Calculated properties

At the LAK level, HgGeBi2 (space group I-42d) shows an average DOS within approximately ±0.2 eV of the Fermi level of 0.137 states/eV per atom. At the MS0 level, Sn3Hg3Se2Te4 (space group Cm) shows an average DOS within approximately ±0.4 eV of the Fermi level of 0.385 states/eV per atom. According to PET-OMat-S (machine-learned potential), NaBaCdSb (space group No. 129) (remark: without LO-TO splitting) has a highest-frequency Γ mode without LO–TO splitting of 126 cm-1. According to MACE-MPA-0 (machine-learned potential), ReCoIn (space group No. 107) has an atomic volume of 15 Å^3/atom. At the HSE06 level, CuSiP2 (space group No. 122) (under uniaxial strain of -3.6% in the [100] direction) shows an average DOS within approximately ±0.2 eV of the Fermi level of 0.410 states/eV per atom. At the HSEsol level, Zn3Hg5Se4Te4 (space group No. 156) (Cm chemical order, 50% hetero-pairs) shows a calculated lowest direct bandgap of 0.226 eV. At the r2SCAN level, Ti3Co13 (space group P-6m2) (remark: doubtful) shows a lattice parameter a of 5.033 Å, a c-axis lattice parameter of 8.320 Å, a ρ of 8.278 g/cm^3, a mean nearest-neighbour (NN) spacing of 2.448 Å, a shortest bond length from Ti to its first coordination sphere of 2.450 Å and a largest Ti–ligand distance in the first coordination shell of 2.689 Å. According to PBEsol, In4GaAs5 (space group No. 82) has an E_form of -0.2 eV atom⁻¹. At the PBEsol level, Au2CuSn (space group No. 123) shows a bulk modulus K of 130 GPa. According to LDA, KO2Cl (space group No. 63) has a calculated band-gap energy of 2.0 eV. At the PBEsol level, W2Si3C5 (space group Imm2) shows an E_form of 0.4 eV atom⁻¹. According to PET-OMat-S (machine-learned potential), MgTaPtAu (space group P4/mmm) has an energy relative to the P4mm ordering of 11.47 meV atom⁻¹. At the BEEF-vdW level, Y2MoCo2 (space group No. 71) shows an average DOS within approximately ±0.2 eV of the Fermi level of 0.926 states/eV per atom. According to r2SCAN, Ba5Al6 (space group P-6m2) has an average DOS within approximately ±0.4 eV of the Fermi level of 0.605 states/eV per atom, an arithmetic mean of the Voigt and Reuss shear moduli of 18.05 GPa, a Hill-averaged Young's modulus of 44.77 GPa, a C11 of 55.34 GPa, a C12 of 7.73 GPa and a C13 of 19.67 GPa. At the MACE-MPA-0 (machine-learned potential) level, Zr2FeCo (space group No. 123) shows an atomic volume of 16 Å^3/atom. At the r2SCAN level, ScSnH5 (space group No. 71) shows a ρ of 3.088 g/cm^3, a mean nearest-neighbour (NN) spacing of 1.964 Å, a lattice parameter a of 3.813 Å, a cell length b of 5.951 Å, a c-axis lattice parameter of 7.995 Å and an avg. 1NN shell distance (H site) of 1.954 Å.